InGaZnO4 in a low-density amorphous state at 5.24 g/cm³, O atom (neighbours Zn at 1.90 Å (which has 4 O), In at 2.02 Å (4 O), In at 2.18 Å (6 O); 2.43 Å from the defect) at interstitial H (charge 0; as H on metal; nearest metals Zn at 1.8 Å, In at 2.4 Å, Zn at 2.6 Å, In at 2.7 Å and Zn at 2.8 Å); DFT (r2SCAN) (remark: a learned potential made the glass; the structure isn't a minimum in HSE06; this form is never the stable one in HSE06); spin-up minus spin-down s-electron count in the atomic PAW sphere 0.003 electrons; l = 1 projected spin population in the atom's PAW augmentation sphere 0.150 electrons